- sinoite (disilicon dinitride oxide), V(Si)–F(O), charge -1, spin 1, about C1 symmetry, nucleus: N with 2 Si at 1.64 to 1.65 Å, 3.1 Å from the atom with the most spin: DD-PBE0 on HSE06 geometries isotropic hyperfine parameter A_iso of ¹⁴N 21.0 MHz, axial part b of the ¹⁴N hyperfine interaction (A∥ = a_iso + 2b) 3.08 MHz, ¹⁴N quadrupole coupling constant e²qQ/h -1.71 MHz, atomic spin population (Voronoi partitioning) 0.133 electrons
- wurtzite aluminium nitride (space group P6_3mc, No. 186), V(N)–V(Al), charge +3, spin 3/2, about Cs symmetry, nucleus: N with 3 Al at 1.88 to 1.90 Å, with the most spin, mean of 3 alike: r2SCAN on HSE06 geometries (remark: a state with opposed spins is lower; the ground state is unsure; in a test radical the isotropic part was over 25% off the all-electron value) isotropic hyperfine parameter A_iso of ¹⁴N 16.4 MHz, axial part b of the ¹⁴N hyperfine interaction (A∥ = a_iso + 2b) 12.4 MHz
- β-trisilicon tetranitride, V(N)–B(Si), charge -1, spin 1/2, on the N site with 3 Si at a mean 1.73 Å, about Cs symmetry, nucleus: N with 3 Si at 1.70 to 1.83 Å, 1.83 Å from the atom with the most spin: r2SCAN on HSE06 geometries (remark: this charge is never the stable one; in a test radical the isotropic part was over 25% off the all-electron value) isotropic hyperfine parameter A_iso of ¹⁴N 60.1 MHz, axial part b of the ¹⁴N hyperfine interaction (A∥ = a_iso + 2b) 3.32 MHz
- alpha-aluminum(III) oxide (space group R-3c, No. 167), N(O)–C(Al), charge -1, spin 1/2, about C1 symmetry, nucleus: N with 1 C at 1.38 Å and 3 Al at 1.90 to 2.01 Å, part of the defect, 1.38 Å from the atom with the most spin: r2SCAN on HSE06 geometries (remark: this charge is never the stable one; in a test radical the isotropic part was over 25% off the all-electron value) isotropic hyperfine parameter A_iso of ¹⁴N 2.87 MHz, axial part b of the ¹⁴N hyperfine interaction (A∥ = a_iso + 2b) 5.68 MHz